First-principles data

At the HSE06 ΔSCF on r2SCAN+rVV10 geometries level, a surface Si atom (bonded to 3 N, and to O of the adsorbate; 0.3 Å below the adsorbate-free surface's top heavy atom) beside the adsorbed product of the step AlMe2(OiPr) → AlMe(OiPr)* + Me* on bare β-Si3N4(0001) (coverage 0.67 per nm²) (remark: its lab check passed, but had no case like this; the surface is metastable, as it has a lower form; the product may have lower forms) shows a Si 2p3/2 core ionization energy (relative to the vacuum level of the surface with no adsorbate, calibrated using one experimental peak) of 106.95 eV and a silicon 2p3/2 core-electron binding energy shift (ΔCEBE) from the same level in the substrate of 0.14 eV.

According to PBEsol ΔSCF on r2SCAN+rVV10 geometries, a Si atom (in SiH3; bonded to 3 H, and to Si of the surface) of reacted SiH2 (turned into SiH3 (with H from the slab, on Si)) on Si(111), with one H on each top Si atom (coverage 0.87 per nm²) (remark: its lab check passed, but had no case like this; other products may be lower) has a Si 2p3/2 core ionization energy (relative to the vacuum level of the surface with no adsorbate, calibrated using one experimental peak) of 104.82 eV and a silicon 2p3/2 core-electron binding energy shift (ΔCEBE) from the same level in the substrate of 0.70 eV.